Computed values

| Formula | Symmetry | System | Method | Result |
|---|---|---|---|---|
| Cu5In | Cmmm | (100) surface, 5.7 Å film | r2SCAN meta-GGA | density of states within about 0.2 eV of the Fermi energy 0.320 states/eV per atom |
| Al2 Au3 Sr3 | P2₁/m, no. 11 | - | r2SCAN meta-GGA | length of lattice vector a 4.597 angstrom; b 15.22 angstrom; c-axis length 6.324 angstrom |